According to PET-OMAD-S (machine-learned potential), δ′-NbN (space group P63/mmc) (-3% biaxial strain in the (10-10) plane) has a frequency of the lowest Γ-point optical mode (negative values denote imaginary frequencies) of 185.1 1/cm.
At the PET-OMat-S (machine-learned potential) level, Hf2N5Nb2Ti (space group R3m, rhombohedral) shows a frequency of the lowest Γ-point optical mode (negative values denote imaginary frequencies) of 77.05 1/cm.
According to LDA, Au2Sc (space group Fd-3m, cubic) has a frequency of the lowest Γ-point optical mode (negative values denote imaginary frequencies) of -49.16 1/cm.
According to PBE, NaCaAsO4 (space group Pnma) (+1.5% biaxial strain in the (001) plane) has a frequency of the lowest Γ-point optical mode (negative values denote imaginary frequencies) of 74.08 1/cm.